Computed values

DFT (r2SCAN) predicts that an O atom (bonded to 1 In and 3 Zn; 3.67 Å from the defect) at interstitial H (charge -1; as a hydroxyl; nearest metals Ga at 2.3 Å, Zn at 2.4 Å, Zn at 2.7 Å, Ga at 2.8 Å and In at 2.9 Å) in low-density a-InGaZnO4 (ρ = 5.53 g/cm³) (remark: such values missed their lab check; a learned potential made the glass; metals trap two of the electrons, and in HSE06 such forms are almost never as stable as charge +1) has a ¹⁷O quadrupole coupling constant (C_Q) of -1.31 MHz and an asymmetry η_Q of the quadrupole coupling tensor of 0.47.